r2SCAN+rVV10 run on half-Heusler LiSbZn finished: G = 37 GPa, elastic modulus = 90 GPa
r²SCAN run on Ni3P3Sr in Pm-3n finished: E_f = -0.68 eV/atom
r²SCAN run on O5TlV2 in P4/n finished: net magnetization = 0.00 μB per atom
GGA-PBE run on La2NaSb4 in P-4m2 finished: calculated energy gap = 0.00 eV
GGA-PBE run on CrTiCl8 in F-43m finished: maximum magnetic moment on an individual atom = 1.63 Bohr magnetons, spontaneous magnetization = 0.05 T, lowest energy among non-FM spin configurations, referenced to FM = 0.0 meV per magnetic atom
r2SCAN+rVV10 run on BaHg2MgO4 in I4/mcm finished: net magnetization = 0.00 μB per atom
r²SCAN run on ClTl in P-6m2 finished: net magnetization = 0.00 μB per atom
r²SCAN run on CdS4SnTl2 in I-42m finished: mass density = 6.08 g cm⁻³, formation energy with respect to competing phases = 5 meV/atom, cohesive energy of the solid = 3.12 eV/atom